| crystal | space group | system | theory | remark | electron work function [eV] |
|---|---|---|---|---|---|
| Ca3Hf2TaN6 | C2/m | (100) surface, 20.8 Å film | HSE06 | doubtful | 1.48 |
| Co2PdNi4 | R-3m | (11-20) surface, 6.3 Å film | r2SCAN+rVV10 | - | 4.50 |
| PtPd8Sn2 intermetallic | No. 71 | (001)-oriented surface, 17.8 Å thin film | PBEsol | - | 4.89 |
| PdCuZnAl | P4mm | (110) surface, 12.9 Å film | LDA | - | 4.82 |
| lanthanum zinc silicide LaZnSi | No. 194 | (11-20)-oriented surface, 6.3 Å thin film | BLYP | - | 2.91 |
| lanthanum scandium rhodium silicide LaScRhSi2 | No. 119 | (100)-oriented surface, 6.2 Å thin film | HSE06 | - | 3.61 |
| SrScSn intermetallic | No. 129 | (100)-oriented surface, 9.5 Å thin film | LDA | - | 3.17 |
| IrIn2 intermetallic | - | (110) film, ca. 9 Å thick, outermost indium exchanged for tin | WC | - | 4.53 |